Simulation summary

We ran r²SCAN on a complex of substitutional N on the O site and a Sc monovacancy (N<sub>O</sub>–V<sub>Sc</sub>) in cubic Sc<sub>2</sub>O<sub>3</sub> (space group #206) (charge +1, C1 symmetry, local vibrational mode: the 2nd highest of 2, an asymmetric O-N-O stretch) and found that its share of the mode's kinetic energy (on the defect's N) is 0.55, its share of the mode's kinetic energy (on an O 1.38 Å from the defect's N) is 0.18, its share of the mode's kinetic energy (on an O 1.37 Å from the defect's N) is 0.16 and its angle of the motion from a ⟨110⟩ direction (for the defect's N) is 3 degrees.

We ran r2SCAN on r2SCAN+rVV10 geometries on the reaction Ca-O + HF → Ca-F + H-O of one molecule with one Ca-O bond in glassy CaMgSi<sub>2</sub>O<sub>6</sub> (at one 2.43 Å bond picked as typical, with the attacked Ca bonded to 7 O, and the leaving O to 1 Si and 3 Ca at angles of 105°, 110° and 117° to the bond) (remark: not checked against measurements; a learned potential made the glass; other bonds change too; the search is unsure in glasses with a metal) and found that its energy of the molecule beside the bond before it reacts (relative to the free gas and the empty glass) is -0.56 eV.

We ran r²SCAN on Li-doped ZnTe (F-43m, 5.6×10²⁰ cm⁻³, 3.12% of Zn sites substituted) (periodic array of neutral dopants, at the undoped r2SCAN+rVV10 lattice) (remark: not checked against measurements) and found that its mean linear lattice strain if the cell were freed is -0.022 %, its linear lattice strain per dopant density is -0.40 Å³ and its computed change in the band gap from the dopants' lattice strain alone is 0.003 eV.

When the recoil ejection of SiF from the surface of initially bare β-Si3N4(10-10), then modified (added HF: 0.8 per nm²) (kick along the outward normal to the group SiF as a whole, which has 3 Si-N bonds to the surface and whose Si lies 1.58 Å below the highest atom, 1.32 nm² cell at 0 K) is calculated with r2SCAN molecular dynamics (remark: not checked against measurements), the outward kinetic energy left to the SiF once it has escaped (estimated after a recoil of 15.37 eV) is 0.64 eV and the outward kinetic energy left to the SiF once it has escaped (estimated after a recoil of 17.73 eV) is 3.42 eV.

When Ta interstitial in hydrogenated amorphous silicon nitride (a-SiN:H, 20 at.% H) (charge 0, mean over cells' lowest sites) is calculated with DD-PBE0 on r2SCAN geometries (remark: not checked against measurements; the glass is a bond-switching model; the glass settled further in some cells), the solution energy (against a free Ta atom) is -5.68 eV.

We ran RPBE on a single platinum adatom at the B-type step edge, with its triangular microfacet, on silver (111) (remark: the adatom is metastable, as it's lower once it enters or rearranges the surface) and found that its energy at the step's foot relative to the terrace is -0.717 eV.

When an interstitial W atom in borosilicate glass with a B:Si ratio of 4:15 (charge +3, mean over cells' lowest sites) is calculated with r²SCAN (remark: this method missed its lab check; the glass is a bond-switching model), the distance from W to its nearest atom is 2.12 Å.

When an F atom (bonded to S; F-S 1.69 Å; one of 2 alike) of intact adsorbed SF4 on bare Cu(111) slab (coverage 1.14 per nm²) is calculated with r2SCAN+rVV10, the height above the adsorbate-free surface's top heavy atom is 2.4 Å.